DFT results

With DLPNO-CCSD(T)/CBS//B3LYP-D4 plus ωB97M-V/SMD solvation, we obtain for the aqueous cleavage of the Si-O bond of Si(CH3)(OH)2-OSiH3 (a cluster model of a low-k organosilicate) by NH3 (3 further explicit waters, etchant at 1 mol/L, associative path) (remark: this method missed its lab check) a ΔG$_{RC}$ relative to isolated reactants (T = 25 °C) of 34.8 kJ mol⁻¹, an activation free energy from the separated reactants to the first transition state (Si–N bond formation) at 25 °C of 60.8 kJ mol⁻¹, a free energy of the adduct intermediate relative to the isolated reactants at 25 °C of 59.2 kJ mol⁻¹, a Gibbs free energy of TS2 (Si–O bond cleavage) relative to the separated reactants at 25 °C of 119.7 kJ mol⁻¹ and a Gibbs free energy of the product complex relative to the separated reactants at 25 °C of 91.5 kJ mol⁻¹.

Calculations on gaseous InOI (name: iodooxoindium) with binary-encounter-Bethe (BEB) theory on Hartree-Fock orbitals with an ωB97M-V threshold (remark: not checked against measurements) yield a σ$_{ion}$ (total, electron impact, 10 eV) of 0.234 Å², a σ$_{ion}$ (total, electron impact, 12 eV) of 0.925 Å², a σ$_{ion}$ (total, electron impact, 15 eV) of 2.62 Å², a σ$_{ion}$ (total, electron impact, 20 eV) of 5.04 Å², a σ$_{ion}$ (total, electron impact, 30 eV) of 7.83 Å² and a σ$_{ion}$ (total, electron impact, 50 eV) of 10.2 Å².

Calculations on dicarbonyl(methylcyclopentadienyl)(nitrosyl)molybdenum adsorbed on a-SiO$_2$ slab with 4.1 surface OH per nm² (1.45 nm² cell, gas at 10 Pa) with transition-state theory on r2SCAN+rVV10 (remark: not checked against measurements; one patch of a glass that a learned potential made; the slab has a lower form) yield a log10 of the equilibrium fractional coverage by the intact molecule at 250 °C, ignoring reactions of -4.8.

With HSE06, we obtain for Sn on Ga's site next to a vacancy of O in InGaZnO4 (space group P2/m) (with its cations ordered, on the O site with 2 Ga + 2 Zn neighbours at a mean 1.99 Å, net spin 0 μB at charge +3 and 1 μB at charge +2, in a metastable form at charge +3) (remark: one charge is never the lowest (negative U); the pair isn't bound at some charges; from an extrapolated curve; such barriers missed their lab check, and real ones can be far lower) a classical activation energy for electron capture at charge +3, from the CC diagram of 0.09 eV.

Calculations on the reaction W(CO)6 → W(CO)5* + CO* (dissociative adsorption) on pristine Mo(110) surface (1.12 nm² cell) with RPBE//r2SCAN+rVV10 (remark: not checked against measurements) yield an adsorption energy before reaction, E(adsorbed) − E(separated) of -2.18 eV, an E(product) − E(separated reactants) of -2.44 eV and a product energy referenced to the separated reactants, at the energetically preferred site found of -2.76 eV.

Calculations on an O atom (in Cl2HMoO2; bonded to Mo) of reacted MoO2Cl2 (split into Cl2MoO (on H and Si) and O (on Si)) on H/Si(111) (1 ML, one H on each top Si) (coverage 0.87 per nm²) with PBEsol ΔSCF on r2SCAN+rVV10 geometries (remark: its lab check passed, but had no case like this; other products may be lower; less sure, as electrons probably drifted into a level that the hole pulls down) yield an O 1s BE (vs. E$_{vac}$ of the adsorbate-free surface, one-point calibration to experiment) of 535.82 eV.

Calculations on WCl6 adsorbed on hydroxylated monoclinic ZrO2(-111), with 4.5 bridging OH per nm² (coverage 0.75 per nm², intact) with ωB97M-V//r2SCAN+rVV10 (remark: not checked against measurements; at best metastable, as a reacted form is lower in r2SCAN+rVV10; a bond of the surface opens) yield an adsorption energy, defined as E(adsorbate/surface) − E(surface) − E(free adsorbate) of -2.01 eV.

With r2SCAN+rVV10, we obtain for a free-standing (100) film of 3 cation layers cut from body-centred tetragonal (P42/mnm) ZnO (indexed on a 5.5 × 5.5 × 3.3 Å cell, bare) (remark: the same calculation in HSE06 missed its lab check; the k-mesh can miss a band edge) an IP (bulk VBM, average of both sides) of 5.99 eV.

With detailed balance with unit sticking on rev-vdW-DF2, we obtain for CH$_3$CHCH$_2$ adspecies on the Si termination of NiSi$_2$(111) (remark: this method missed its lab check on binding energies) a log10 of the desorption rate constant in s⁻¹ at 200 °C of 7.2, a log10 of the desorption rate constant in s⁻¹ at 300 °C of 9.0 and a log10 of the desorption rate constant in s⁻¹ at 400 °C of 10.3.

With r2SCAN with HSE06 band edges + a polaron self-interaction correction, we obtain for sodium replacing gallium (Na$_{\mathrm{Ga}}$) in beta-gallia (space group C2/m) (on the 4i site with 6 O neighbours at a mean 1.99 Å) (remark: such peaks were too low in GaN) an emission peak energy for radiative electron capture in charge state -1 of 1.23 eV.

With r2SCAN+rVV10//rev-vdW-DF2, we obtain for the reaction SiHN(C(CH3)(NCH3))(CH3)* → Me-amd* + SiH* on Ru/Si-terminated CsCl-type RuSi(110) (Me-amd: N,N'-dimethylacetamidinate) (remark: not checked against measurements) a Δ$_r$E for separately adsorbed species of 0.19 eV.

With optB88-vdW//rev-vdW-DF2, we obtain for the ligand dissociation step (cyclo[CCHCHCHCHCH])Ru(CHD)(ad) → cyclo[CCHCHCHCHCH](ad) + Ru(CHD)(ad) on the (10$\bar{1}$1) facet of Ru (chd: 1,3-cyclohexadiene) (remark: the same calculation in rev-vdW-DF2 missed its lab check) an E$_{TS}$ − E$_{IS}$, with the adsorbed reactant as initial state of 0.65 eV.

With r2SCAN-D4//ωB97X-D3(BJ), we obtain for the gas-phase ion-pair formation e⁻ + BMe2(OEt) → BMe2⁺ + OEt⁻ + e⁻ (remark: not checked against measurements) a minimum energy thermochemically required for the reaction at 0 K of 10.06 eV.

With HSE06 (partly with r2SCAN force constants) + T-matrix and Boltzmann transport, we obtain for hydrogen replacing phosphorus (H$_{\mathrm{P}}$) in zinc-blende gallium monophosphide (neutral, H relaxed off the site, like an interstitial beside a vacancy) (remark: the same calculation in r2SCAN missed its lab check) a defect concentration for a 10% reduction in lattice thermal conductivity at room temperature of 1.2e+18 cm⁻³ and a defect concentration for a 50% reduction in lattice thermal conductivity at room temperature of 2.2e+19 cm⁻³.

Calculations on lanthanum and tantalum co-doped tetragonal-phase ZrO$_2$ (P42/nmc), at 6.25% and 6.25% of cation sites, respectively (clamped to the polar phase's (001) plane at -2% biaxial strain, in its own lowest orientation, one quasi-random Zr28La2Ta2O64 cell) with r2SCAN+rVV10 yield a density ρ of 6.452 g/cm3 and an effective polar phonon frequency of 213 1/cm.

Calculations on the gas-phase reaction RuHF2 → RuF + HF with transition-state theory on ωB97M(2)//PBE0-D3(BJ) (remark: not checked against measurements; the saddle lies below the separated products; spin-orbit coupling is treated only roughly) yield a base-10 logarithm of the high-pressure limiting rate constant (in s⁻¹) at 200 °C of -4.6, a base-10 logarithm of the high-pressure limiting rate constant (in s⁻¹) at 300 °C of -1.0 and a base-10 logarithm of the high-pressure limiting rate constant (in s⁻¹) at 400 °C of 1.5.